## atomic H adsorbed on Si-terminated tetragonal MoSi2(112) precovered with 14.5 O per nm², 1.24 nm² cell
rev-vdW-DF2 results
remark: the surface itself rearranges; the layer has a lower arrangement that the search missed; may include a further rebuilding of the surface
shortest bond from adsorbate H to surface Si: 1.57 Å
shortest bond from adsorbate H to surface Mo: 1.89 Å